DFT results

crystal; space group; case; functional; remark; result
Ba2Au; I4/mcm; neutral Au vacancy, 24-atom cell, Ba-rich; PET-OMat-S (machine-learned potential); -; defect formation enthalpy ΔHf 0.1 eV
RhPt2Cu8; C2/m; neutral Rh-on-Cu antisite (site 4 of 4), 33-atom cell, from the pure elements; HSE06; doubtful: it includes the strain energy of another functional's geometry; defect formation enthalpy ΔHf 0.5 eV
PbCd3Se2Te2; #38; (0 1 0)-oriented surface, 5.0 Å film; PBEsol; -; electron affinity χ 4.2 eV
Ba2F2BrI; #99; S_Br, 1 in 4; HSE06; -; substitutional energy 2.7 eV
Ta2Se; #129; Re_Ta (14-fold site), 1 in 16; LAK; -; average DOS within approximately ±0.4 eV of the Fermi level 0.568 states/eV per atom
Cd3HgS3Se; #8; (0 1 0)-oriented surface, 10.4 Å film; LDA; -; electron affinity χ 4.5 eV
Lu3AlO6; R-3; neutral Al vacancy (site 2 of 2), 40-atom cell; SOGGA; -; "theoretical max. energy gap near EF 4.368 eV; theoretical E_LUMO − E_HOMO 0.000 eV"
Hf3VC4; Pm-3m; -; WC; -; average DOS within approximately ±0.4 eV of the Fermi level 0.359 states/eV per atom
tantalum heminitride; #162; (10-11)-oriented surface, 10.0 Å film; PBEsol; -; surface energy 3.2 J/m2
CV2; #60; (1 1 0)-oriented surface, 3.5 Å film; PBEsol; -; average DOS within approximately ±0.2 eV of the Fermi level 0.883 states/eV per atom
Hf3Ta2Ga3; P63/mcm; -; r2SCAN; -; "unit cell dimension a 7.878 Å; c-axis length 5.432 Å"
LaCoSnN; #129; -; MACE-MPA-0 (machine-learned potential); -; mean atomic volume 18 Å3/atom